{"formula": "SmPdCd", "sg": "P-62m", "xc": "r2SCAN meta-GGA", "imaginary part of the interband dielectric function at 3 eV": 11, "imaginary part of the interband dielectric function at 5 eV": 6.0}
{"formula": "Pd8Cu2Sb", "sg": "C2/m", "xc": "r2SCAN meta-GGA", "imaginary part of the interband dielectric function at 0.5 eV": 87, "imaginary part of the interband dielectric function at 0.75 eV": 63, "imaginary part of the interband dielectric function at 1 eV": 47, "imaginary part of the interband dielectric function at 1.25 eV": 35, "imaginary part of the interband dielectric function at 1.5 eV": 28, "imaginary part of the interband dielectric function at 2 eV": 19}
{"formula": "CaPt2Sn2", "sg": "P4/nmm, #129", "xc": "r2SCAN meta-GGA", "imaginary part of the interband dielectric function at 0.5 eV": 50, "imaginary part of the interband dielectric function at 0.75 eV": 60, "imaginary part of the interband dielectric function at 1 eV": 39, "imaginary part of the interband dielectric function at 1.25 eV": 25, "imaginary part of the interband dielectric function at 1.5 eV": 20, "imaginary part of the interband dielectric function at 2 eV": 12}
{"formula": "ZrNbMo", "sg": "I4mm, #107", "xc": "r2SCAN meta-GGA", "imaginary part of the interband dielectric function at 0.5 eV": 132, "imaginary part of the interband dielectric function at 0.75 eV": 55, "imaginary part of the interband dielectric function at 1 eV": 33, "imaginary part of the interband dielectric function at 1.25 eV": 23, "imaginary part of the interband dielectric function at 1.5 eV": 21, "imaginary part of the interband dielectric function at 2 eV": 33}
{"formula": "Ca4MgIn5", "sg": "P4/mmm", "xc": "r2SCAN meta-GGA", "imaginary part of the interband dielectric function at 0.5 eV": 71, "imaginary part of the interband dielectric function at 0.75 eV": 33, "imaginary part of the interband dielectric function at 1 eV": 25, "imaginary part of the interband dielectric function at 1.25 eV": 21, "imaginary part of the interband dielectric function at 1.5 eV": 20, "imaginary part of the interband dielectric function at 2 eV": 10}
{"formula": "MgPd2Si", "sg": "Cmcm, #63", "xc": "r2SCAN meta-GGA", "imaginary part of the interband dielectric function at 3 eV": 9.0, "imaginary part of the interband dielectric function at 5 eV": 6.6}
{"formula": "Fe3Ni3Rh2", "sg": "Pmmm", "xc": "r2SCAN meta-GGA", "imaginary part of the interband dielectric function at 3 eV": 17, "imaginary part of the interband dielectric function at 5 eV": 5.7}
{"formula": "SrScPt", "sg": "P4/nmm", "xc": "r2SCAN meta-GGA", "imaginary part of the interband dielectric function at 3 eV": 4.9, "imaginary part of the interband dielectric function at 5 eV": 7.9}